First-principles data

Q: What does r2SCAN+rVV10 give for TaO₂(100)/LaBO₃(011), lattice match 2 (remark: this method failed a lab check: work of separation)?
A: The work of separation is 0.703 J/m^2.

Task: estimate the r2SCAN+rVV10 with HSE06 band edges result for C2/m BaBiO3(001) on I41/amd GdVO4(110) (remark: 4f levels left out).
Answer: VBO (BaBiO₃ − GdVO₄) 2.99 eV and CBO (BaBiO₃ − GdVO₄) -0.877 eV

Q: What does r2SCAN+rVV10 give for V₃B₂(100)/AlSb(110)?
A: The shortest distance across the interface is 2.19 angstrom and the interface dipole potential step ΔV is -0.604 eV.

Q: What does r2SCAN+rVV10 with HSE06 band edges give for Cu₂O(110) with a VFeSb(110) overlayer?
A: The VBO (VFeSb − Cu₂O) is 0.440 eV and the CBO (VFeSb − Cu₂O) is -0.0670 eV.

Task: estimate the r2SCAN+rVV10 with HSE06 band edges result for Im-3m Nb(111) on Fm-3m HfO2(111) (remark: this method failed a lab check: a barrier's change between two metals on one substrate).
Answer: n-type Schottky barrier 1.32 eV and p-type Schottky barrier 4.11 eV

Task: estimate the HSE06 + spin-orbit coupling result for In0.25Al0.125Ga0.625As/InAs0.25P0.75 on InP(001).
Answer: CBO (InAs₀.₂₅P₀.₇₅ − In₀.₂₅Al₀.₁₂₅Ga₀.₆₂₅As) -0.0145 eV, VBO (In₀.₂₅Al₀.₁₂₅Ga₀.₆₂₅As − InAs₀.₂₅P₀.₇₅) 0.303 eV, theoretical band gap of In₀.₂₅Al₀.₁₂₅Ga₀.₆₂₅As 0.805 eV and theoretical band gap of InAs₀.₂₅P₀.₇₅ 1.09 eV

Q: What does DFT (r2SCAN) give for the (310) surface of ZrSiO4 (space group I41/amd)?
A: The E_surf is 1.30 J/m^2.

Task: estimate the r2SCAN+rVV10 result for Sc₂Si₂O₇(111) (thortveitite type) covered by Pd(001).
Answer: interfacial distance 1.99 angstrom

Q: What does r2SCAN+rVV10 give for cubic NbN(100)/Cu₃VSe₄(110)?
A: The shortest distance across the interface is 1.92 angstrom and the interface dipole potential step ΔV is -0.827 eV.

Task: estimate the r2SCAN+rVV10 with HSE06 band edges result for hexagonal ZnS(0001)A [4H polytype] with a PbSe(111) overlayer, lattice match 2.
Answer: VBO (PbSe − ZnS) 2.38 eV and CBO (PbSe − ZnS) -0.751 eV

Task: estimate the DFT (r2SCAN) result for monoclinic potassium yttrium carbonate (KY(CO₃)₂) (space group C2/c, No. 15).
Answer: theoretical VBM–CBM gap 4.89 eV

Task: estimate the r2SCAN+rVV10 with HSE06 band edges result for GaAs(100) with a Cu₃NbS₄(100) overlayer, lattice match 2.
Answer: VBO (Cu₃NbS₄ − GaAs) -1.91 eV and CBO (Cu₃NbS₄ − GaAs) -0.635 eV

Task: estimate the r2SCAN+rVV10 with HSE06 band edges result for the Mg(0001)/AgInS₂(110) contact (remark: this method failed a lab check: a barrier's change between two metals on one substrate).
Answer: n-type Schottky barrier -0.135 eV and p-type Schottky barrier 1.59 eV

Task: estimate the r2SCAN+rVV10 result for Ca-ended CaSnO₃(010) (orthorhombic perovskite type) covered by Ni(001).
Answer: interfacial distance 2.02 angstrom

Q: What does hybrid DFT (HSE06) give for tetragonal Zn₂GeS₄ (space group I4̄, No. 82)?
A: The theoretical minimum direct energy gap is 3.11 eV and the theoretical band-gap energy (incl. SOC) is 3.08 eV.

Q: What does a dielectric-dependent hybrid + spin-orbit coupling give for KTaO₃/Y₀.₅La₀.₅ScO₃ on LaScO₃(001) (remark: this method failed a lab check: barrier for electrons)?
A: The CBO (Y0.5La0.5ScO3 − KTaO3) is 2.48 eV.